Calculated properties

We ran r²SCAN+rVV10 on a single P atom interacting with a perfect free-standing monolayer of 1H-MoS2 (remark: not checked against measurements) and found that its further energy gain over its best ordinary site (at a site where it displaces an atom of the sheet, at coarser settings) is 1.35 eV.
We ran r²SCAN+rVV10 on an isolated S atom on free-standing 1L h-BN with a hexagonal six-atom pore whose 6 rim atoms are each bonded to one H (remark: not checked against measurements) and found that its further energy gain over its best ordinary site (at a site where it displaces an atom of the sheet, at coarser settings) is 2.33 eV.